HSE06 gives CaGd2O4 (space group Fd-3m, no. 227) a calculated band gap of 5.4 eV.